DFT results

optB88-vdW//rev-vdW-DF2 predicts that the reaction Zn(C2H5)2(g) + MoO2Cl2(g) → Mo(s) + ZnCl2(g) + C2H6(g) + 2 CO(g) + 2 H2(g) (remark: this method missed its lab check, putting depositions too far uphill) has a reaction energy without zero-point or thermal corrections of 2.24 eV, a free energy change of the reaction at 200 °C, 1 bar of each gas of -0.64 eV, a free energy change of the reaction at 300 °C, 1 bar of each gas of -1.15 eV and a free energy change of the reaction at 400 °C, 1 bar of each gas of -1.65 eV.